Compound; Symmetry; System; Theory; Total spin moment per cell [μ_B]; Largest single-site spin moment (m_max) [μ_B]
MgFeAlO4; Imma; neutral Fe-on-Mg antisite, 28-atom cell; WC; 4; 3.798
2H-SnS2; P-3m1; Li substituting for Sn, 11.1% Li; rVV10; 0.925; 0.113